Calculated properties

According to HSE06-D3//r2SCAN+rVV10, CHF3 adsorbed on fluorinated β-Ga2O3(010), with 2.9 terminal F and 8.7 bridging F per nm² (coverage 0.73 per nm², intact) (remark: not checked against measurements; the surface is metastable, as it has a lower form) has an electronic adsorption energy ΔE$_{ads}$, exothermic negative of -0.45 eV.

At the B3LYP-D4/C-PCM with no outer waters level, aqueous [In(NCS)(H2O)5]²⁺ (octahedral, singlet, ligand bound by 1 N; ligand, in any protonation state: thiocyanate) shows a distance from the most positive H to its bonded O atom of 0.974 Å, a zero-point energy of 352.0 kJ mol⁻¹ and an In coordination number of 6.

According to DFT (PBEsol), the band of the scissor of SiH2 bonded to I and O (one mode per cell) at the reacting site after the step O-H* + SiH2I2 → O-SiH2I* + HI on α-cristobalite SiO2(101) with 4.9 single silanols per nm² (1.6 nm² cell) (remark: such values missed their lab check in r2SCAN+rVV10; the product may have lower forms) has a wave number (harmonic) of 910 1/cm.

According to r2SCAN-D4//ωB97X-D3(BJ), gaseous Si(OEt)3 (name: triethoxosilicon) (remark: not checked against measurements) has a vertical ionisation energy (VIE) of 7.37 eV, an AIE of 5.91 eV, an electron affinity at the fixed neutral geometry of 0.36 eV, an adiabatic electron affinity of 1.27 eV and an anion VDE of 2.14 eV.

At the r2SCAN+rVV10//rev-vdW-DF2 level, H loss from CH$_{2}$CHC* to give CHCHC* and H* on the N-terminated (10$\bar{1}$1) facet of epsilon-TaN (remark: not checked against measurements) shows an energy of reaction with all species adsorbed separately of -0.23 eV.

At the scalar-relativistic r2SCAN level, the isolated neutral Se–Os diatomic system (lowest-energy electronic solution found, vs. two non-interacting atoms) (remark: not checked against measurements) shows a pair potential V(r) at r = 0.35 Å of 8837.3 eV, a pair potential V(r) at r = 0.4 Å of 6045.1 eV, a pair potential V(r) at r = 0.45 Å of 4264.8 eV, a pair potential V(r) at r = 0.5 Å of 3052.6 eV, a pair potential V(r) at r = 0.6 Å of 1593.9 eV and a pair potential V(r) at r = 0.7 Å of 888.4 eV.

According to scalar-relativistic CCSD(T), the isolated neutral Mn–Xe diatomic system (lowest-energy electronic solution found, vs. two non-interacting atoms) (remark: not checked against measurements) has a pair potential V(r) at r = 1.6 Å of 17.99 eV, a pair potential V(r) at r = 1.8 Å of 9.177 eV, a pair potential V(r) at r = 2 Å of 4.924 eV, a pair potential V(r) at r = 2.2 Å of 2.805 eV, a pair potential V(r) at r = 2.4 Å of 1.688 eV and a pair potential V(r) at r = 2.6 Å of 1.052 eV.

At the r2SCAN+rVV10 level, one He atom in Al$_{2}$O$_{3}$ (amorphous) (at one supercell's bottleneck, ringed by 6 Al and 6 O atoms and centred 1.7 Å from the nearest atom of the empty host, with a closest He–O contact of 2.06 Å) (remark: a learned potential made the glass) shows a hop length of 4.9 Å, a maximum net displacement of a glass atom in the jump over the barrier of 0.1 Å, a diffusion barrier of that individual hop from its less stable site, with coarser settings of 0.75 eV and a barrier height of that single hop above the lower of its two minima, at coarser numerical settings of 1.03 eV.

According to harmonic transition-state theory on optB88-vdW//rev-vdW-DF2, the decomposition of the HI adsorbate to H and I adatoms on copper (111) (remark: the same calculation in rev-vdW-DF2 missed its lab check on barriers; the path may rise further; only an estimate, as no saddle converged) has a log10 of the forward rate constant in s⁻¹ at 200 °C of 12.3, a log10 of the forward rate constant in s⁻¹ at 300 °C of 12.3, a log10 of the forward rate constant in s⁻¹ at 400 °C of 12.3, a log10 of the reverse rate coefficient in s⁻¹ per surface site at 300 °C, for unit coverages of the reacting species of 0.3 and a log10 of the reactive sticking coefficient at 300 °C of 0.0.

At the RPBE//r2SCAN+rVV10 level, the reaction OH(surface) + HF(g) → F(surface) + H2O(g) on half-OH, half-H terminated Si(100)-(2×1) surface (one of each per dimer, every OH on the same side of the row) with F in place of 0.8 OH per nm² (cell area 1.18 nm²) (remark: r2SCAN+rVV10 missed its lab check on metals) shows an average reaction energy from zero to this coverage of -0.39 eV.

According to r2SCAN ΔSCF on r2SCAN+rVV10 geometries, an N atom (bonded to N) of intact adsorbed N2 on adsorbate-free Ir(111) (coverage 0.98 × 10¹⁴ cm⁻²) has a N 1s core-level binding energy (CLBE, Fermi-level reference, aligned to one measured peak) of 398.93 eV.

According to B2GP-PLYP-D3(BJ)//ωB97X-D3(BJ), gaseous RuFCl3⁺ (doublet, cation of: trichlorofluororuthenium) has an electronic energy of the quartet relative to the doublet of 0.29 eV.

At the DFT (r2SCAN) level, Zr3Hg (Pm-3n) (r2SCAN structure) shows a specific Sharvin conductance, (001) plane of 0.446 ×10¹⁵ S/m², a specific Sharvin conductance, (110) plane of 0.459 ×10¹⁵ S/m² and a specific Sharvin conductance, (111) plane of 0.462 ×10¹⁵ S/m².

At the r2SCAN on HSE06 geometries level, N on O's site in rutile SnO2 (P42/mnm) (charge 0, spin 1/2, about C2v symmetry, nucleus: O with 3 Sn at 2.06 to 2.07 Å, 2.93 Å from the atom with the most spin, mean of 4 alike, the higher in isotropic coupling's size of 2 such) (remark: in a test radical the isotropic part was over 25% off the all-electron value) shows a ¹⁷O isotropic hyperfine coupling constant of -2.95 MHz and an anisotropic ¹⁷O hyperfine coupling constant b (A∥ = a + 2b) of -2.84 MHz.

At the rev-vdW-DF2 level, the loss of one O atom from adsorbed MoO$_{2}$Cl$_{2}$ to the Mo(110) surface, leaving MoOCl$_{2}$* and O*, at a NH precoverage of 10.7 per nm² (A = 1.12 nm²) (remark: the layer rearranges into a higher form than its reference, and a lower one may exist) shows a Mo–O distance in the transition state, breaking bond of 3.06 Å, a magnitude of the imaginary vibrational wavenumber at the saddle point, slab kept rigid of 88 1/cm, a net Bader charge of the adsorbate at the transition state of -2.15 e and a ΔZPE‡ (forward) of -0.03 eV.

According to DFT (r2SCAN), the heterostructure with two bcc Mo(110) leads separated by an hcp Ru(0001) spacer 7 atomic layers thick (stack listed bottom to top, 14:15:14 surface unit cells, maximum strain 1.8%, twist between close-packed rows of successive crystals 11° then 11°) (remark: this method missed its lab check; an idealized interface) has a Dupré work of adhesion of the Ru/upper Mo interface of 4.96 J m-2.